Calculated properties

Calculations on oxygen-vacancy–nitrogen complex near the interface of an amorphous HfO2 film on amorphous Al2O3 (z = 0.1 Å into amorphous Al2O3, with z = 0 at interface 1) with r2SCAN (remark: one site in one model; shallow levels aren't counted; the defect moves or rebonds away from this site; includes a wider rearrangement of the stack; a more oxidized form may be more stable; its depth differs with its charge) yield a most stable defect charge state with the Fermi energy at the amorphous HfO2 valence-band edge of 5 e and a thermodynamically stable charge state for EF at the a-HfO2 CBM of -1 e.